First-principles data

Calculations on As on Ge's site next to N on O's site in rutile GeO2 (space group P42/mnm) (charge +1, spin 1/2, about Cs symmetry) with r2SCAN on HSE06 geometries yield a net spin on all the As atoms of -0.01 electrons, a net spin on all the Ge atoms of -0.02 electrons, a net spin on all the N atoms of 0.86 electrons and a net spin on all the O atoms of 0.16 electrons.

Calculations on the N–O complex (N(As)–O(As)) in zinc-blende GaAs (space group #216) (q = 0, S = 1/2, approximate Cs symmetry) with PBEsol on HSE06 geometries (remark: this charge is never the stable one) yield a net spin on all the As atoms of 0.32 electrons, a net spin on all the Ga atoms of 0.55 electrons, a net spin on all the N atoms of 0.08 electrons and a net spin on all the O atoms of 0.05 electrons.